DFT results

When Ti₂SSeTe₂ (#156) (under biaxial strain of -3.6% in the (0001) plane, other dimensions fixed) is calculated with HSE06 hybrid DFT, the theoretical bandgap is 0.00 eV.
We ran HSE06 hybrid DFT on Ba₂TiGeO₆ (#225) and found that its theoretical bandgap is 4.20 eV.
We ran r2SCAN meta-GGA on HfZr3C2N2 (Cmmm) and found that its E_form is -1.57 eV atom⁻¹.
We ran r2SCAN meta-GGA on Al₅P₄Sb (#160) and found that its E_form is -0.59 eV atom⁻¹.
We ran PET-OMat-S (machine-learned potential) on SnSTe (#216) and found that its V/N is 29.5 Å³ per atom.
We ran DFT (PBEsol) on CdZnSe₂ (#186) and found that its E_form is -0.59 eV atom⁻¹.
When Tl2Ga3P3S3 (Pm) is calculated with DFT (PBEsol) (remark: doubtful), the static dielectric constant κ is 15.8.
We ran HSE12+SOC on Ti₂TaSi₃ (#10) and found that its V/N is 14.6 Å³ per atom.